DFT results

crystal  system  functional  remark  result
SiO2 (amorphous, low density)  one He atom, at one cell's bottleneck, in a ring of 9 Si and 9 O atoms, centred 2.86 Å from the nearest atom of the undisturbed glass, closest contact He to O 2.88 Å, at the transition state  r2SCAN+rVV10  the glass is a bond-switching model  harmonic wavenumber ν̃ of the highest-frequency guest mode in a rigid glass matrix 160 cm-1; harmonic wavenumber ν̃ of the 2nd highest guest mode in a rigid glass matrix 100 cm-1
amorphous silicon oxycarbide with 9% C and no H (modelled as Si42C10O64)  one N2 molecule, at one cell's bottleneck, in a ring of 7 Si and 7 O atoms, centred 2.31 Å from the nearest atom of the undisturbed glass, closest contact N to O 2.52 Å, at the transition state  r2SCAN+rVV10  the glass is a bond-switching model; for the intact gas, which may also react with the glass  harmonic wavenumber ν̃ of the highest-frequency guest mode in a rigid glass matrix 2490 cm-1; harmonic wavenumber ν̃ of the 2nd highest guest mode in a rigid glass matrix 290 cm-1; 3rd highest guest harmonic frequency in the frozen-host approximation 260 cm-1; 4th highest harmonic frequency of the guest (host atoms fixed) 210 cm-1; 5th highest harmonic frequency of the guest (host atoms fixed) 190 cm-1